Within r2SCAN + Boltzmann transport with a constant mean free path, Ni₄HfP₂ in P4₂/mnm (r²SCAN geometry) (remark: this method missed its lab check) is found to have an effective carrier density derived from the magnitude of the averaged Hall coefficient at 295 K of 7.72 ×10²² cm⁻³ and a Hall mobility μH at 295 K per nanometer of mean free path of 0.679 cm2/V·s.